* LuScSi2O7 (space group C2): DFT-PBEsol directional harmonic mean hole mass ⟨1/mh*⟩⁻¹ 2.696 m₀, Voigt–Reuss–Hill shear modulus 69.69 GPa, Hill Young's modulus EH 182.6 GPa
* HgZnPI (space group Pmm2), +1% (001) biaxial strain: DFT (LDA) directional harmonic mean hole mass ⟨1/mh*⟩⁻¹ 0.363 m₀, strain energy 1.360 meV/atom, mean in-plane stress σ∥ (positive = tensile) 0.785 GPa
* polar orthorhombic HfO2 (space group Pca21): DFT-PBE directional harmonic mean hole mass ⟨1/mh*⟩⁻¹ 1.918 m₀
* GeBi4Te7 (space group P-3m1), +2.4% uniaxial strain parallel to [11-20]: rev-vdW-DF2 directional harmonic mean hole mass ⟨1/mh*⟩⁻¹ 0.081 m₀, strain energy 2.826 meV/atom, axial stress under uniaxial loading (tensile positive) 1.145 GPa
* cubic perovskite BaTiO3, (001) biaxial strain, ε∥ = +2.4%, ε⊥ = 0: DFT-PBE (remark: doubtful) directional harmonic mean hole mass ⟨1/mh*⟩⁻¹ 1.201 m₀
* beta-Si3N4: GFN1-xTB (tight binding) directional harmonic mean hole mass ⟨1/mh*⟩⁻¹ 1.701 m₀
* ordered Sc0.6In0.4N (space group I4/mmm): DFT-PBEsol directional harmonic mean hole mass ⟨1/mh*⟩⁻¹ 0.526 m₀
* ZrSn3S8, two-dimensional crystal, isotropic in-plane strain of -2.4%: DFT-PBE directional harmonic mean hole mass ⟨1/mh*⟩⁻¹ 0.351 m₀, strain energy 12.59 meV/atom, avg. in-plane σ2D (tension > 0) -2.223 N/m
* ordered In0.5Al1.5O3 (space group R3): DFT-PBEsol directional harmonic mean hole mass ⟨1/mh*⟩⁻¹ 2.101 m₀
* MgZn2O3 (space group Imm2): vdW-DF-cx directional harmonic mean hole mass ⟨1/mh*⟩⁻¹ 0.669 m₀
* cristobalite-type BPO4 (space group I-4): DFT-r2SCAN (remark: doubtful) directional harmonic mean hole mass ⟨1/mh*⟩⁻¹ 3.645 m₀
* wurtzite GaN (space group P63mc), +2% biaxial strain in the (0001) plane: DFT-PBE directional harmonic mean hole mass ⟨1/mh*⟩⁻¹ 0.336 m₀, strain energy 11.00 meV/atom, mean in-plane stress σ∥ (positive = tensile) 7.348 GPa [lab value: unstrained GaN (wurtzite, P63mc): hole mass = 0.8 m_e (approximate)]
* PbSnO2, two-dimensional crystal, uniaxial strain εyy = +1%, y in-plane and ⊥ shortest lattice vector: DFT (LDA) directional harmonic mean hole mass ⟨1/mh*⟩⁻¹ 4.377 m₀, strain energy 0.133 meV/atom, σ2D (uniaxial, tensile positive) 0.102 N/m
* SrSnO2 (space group P4mm): SCAN (remark: doubtful) directional harmonic mean hole mass ⟨1/mh*⟩⁻¹ 0.679 m₀
* WMoO6 (space group C2/m): SCAN (remark: doubtful) directional harmonic mean hole mass ⟨1/mh*⟩⁻¹ 1.865 m₀
* Hf3SnS8 (space group P-3m1): r²SCAN+rVV10 directional harmonic mean hole mass ⟨1/mh*⟩⁻¹ 0.886 m₀
* ordered MoS0.25Se1.25Te0.5 (space group Pm): DFT (LDA) directional harmonic mean hole mass ⟨1/mh*⟩⁻¹ 1.024 m₀
* ordered Cd0.25Zn0.75S0.75Se0.25 (space group Cm), -0.8% (001) biaxial strain: DFT-PBE directional harmonic mean hole mass ⟨1/mh*⟩⁻¹ 0.360 m₀, strain energy 0.840 meV/atom, mean in-plane stress σ∥ (positive = tensile) -0.757 GPa
* PbCdS2O6 (space group Pm), +0.75% (001) biaxial strain: revPBE directional harmonic mean hole mass ⟨1/mh*⟩⁻¹ 1.579 m₀
* ordered Ca0.5Sr0.5TiO3 (space group P4/mmm): DFT-r2SCAN (remark: doubtful) directional harmonic mean hole mass ⟨1/mh*⟩⁻¹ 1.155 m₀
* Sc2O2Te (space group I4/mmm): DFT-r2SCAN directional harmonic mean hole mass ⟨1/mh*⟩⁻¹ 0.381 m₀
* γ-Mg2GeO4, -1% (110) biaxial strain: DFT-PBEsol (remark: doubtful) directional harmonic mean hole mass ⟨1/mh*⟩⁻¹ 0.978 m₀
* CdZn2SeTe2 (space group Cm), +1.2% (010) biaxial strain: DFT-PBEsol directional harmonic mean hole mass ⟨1/mh*⟩⁻¹ 0.155 m₀, strain energy 2.291 meV/atom, mean in-plane stress σ∥ (positive = tensile) 1.095 GPa
* Sr4Cl5F3 (space group P-43m): DFT-r2SCAN (remark: doubtful) directional harmonic mean hole mass ⟨1/mh*⟩⁻¹ 1.258 m₀